DFT-LDA run on LaAlSi [P-6m2, hexagonal] finished: mean density of states in a window of roughly ±0.2 eV centred on E_F = 0.161 states/eV per atom
GGA-PBEsol run on Ti4RhIn [P4/mmm, tetragonal] finished: mean density of states in a window of roughly ±0.2 eV centred on E_F = 0.657 states/eV per atom, G_H = 62.13 GPa, VRH Young's modulus = 161.5 GPa, elastic modulus C11 = 232.0 GPa, elastic modulus C12 = 86.62 GPa, elastic modulus C13 = 116.4 GPa
HSE12 run on TaAgZn2 [P4mm, tetragonal] finished: mean density of states in a window of roughly ±0.2 eV centred on E_F = 0.239 states/eV per atom, average Fermi velocity = 9.143 10⁵ m/s
DFT-LDA run on ordered Zr0.5Ti0.5Te2 [P2/m, monoclinic], +2.4% biaxial (100) strain at constant perpendicular cell length finished: mean density of states in a window of roughly ±0.2 eV centred on E_F = 0.358 states/eV per atom, strain energy = 10.16 meV per atom, ⟨σ_∥⟩ (tension positive) = 2.444 GPa
WC run on TiCuZnAl [Pmmm] finished: mean density of states in a window of roughly ±0.2 eV centred on E_F = 0.700 states/eV per atom, average Fermi velocity = 3.585 10⁵ m/s
r2SCAN meta-GGA run on Zr5MoSi4 [P4/m, tetragonal] finished: mean density of states in a window of roughly ±0.2 eV centred on E_F = 0.451 states/eV per atom
HSE06 hybrid DFT run on L10 PdCu [P4/mmm, tetragonal] finished: mean density of states in a window of roughly ±0.2 eV centred on E_F = 0.209 states/eV per atom, average Fermi velocity = 9.392 10⁵ m/s
BLYP run on FeRhSi2 [P4/mmm], on the lattice of FeCoSi2 finished: mean density of states in a window of roughly ±0.2 eV centred on E_F = 0.518 states/eV per atom, average Fermi velocity = 3.652 10⁵ m/s, spin polarization ratio near the Fermi energy = 62.72 %, largest atomic spin magnetic moment = 0.752 μB
DFT-LDA run on LaPdMnGe2 [I-4m2, tetragonal], under biaxial strain of +2% in the (110) plane finished: mean density of states in a window of roughly ±0.2 eV centred on E_F = 0.590 states/eV per atom, spin polarization ratio near the Fermi energy = -3.91 %, largest atomic spin magnetic moment = 3.369 μB
optB88-vdW run on Al3Ni2 [Immm, orthorhombic] finished: mean density of states in a window of roughly ±0.2 eV centred on E_F = 0.424 states/eV per atom
OFR2 run on Li3RhO4 [Cmmm, orthorhombic] (remark: not the ground state) finished: mean density of states in a window of roughly ±0.2 eV centred on E_F = 0.085 states/eV per atom, spin polarization ratio near the Fermi energy = -37.52 %, largest atomic spin magnetic moment = 0.975 μB
OFR2 run on Co3Al2B2 [Cmmm, orthorhombic] finished: mean density of states in a window of roughly ±0.2 eV centred on E_F = 0.642 states/eV per atom
AM05 run on Ir2Au [Fd-3m] finished: mean density of states in a window of roughly ±0.2 eV centred on E_F = 1.855 states/eV per atom, spin polarization ratio near the Fermi energy = -4.76 %, largest atomic spin magnetic moment = 0.135 μB
MS-PBEl run on ordered Mg0.5Cd0.5Sc [Fm-3m, cubic] finished: mean density of states in a window of roughly ±0.2 eV centred on E_F = 0.981 states/eV per atom, average Fermi velocity = 2.546 10⁵ m/s
rVV10 run on SnMoS4 [Cm, monoclinic], at the lattice parameters of SnMoSe4 finished: mean density of states in a window of roughly ±0.2 eV centred on E_F = 0.453 states/eV per atom
GGA-PBEsol run on CuSi [Immm, orthorhombic], under an applied pressure of 2.5 GPa finished: mean density of states in a window of roughly ±0.2 eV centred on E_F = 0.255 states/eV per atom, average Fermi velocity = 8.370 10⁵ m/s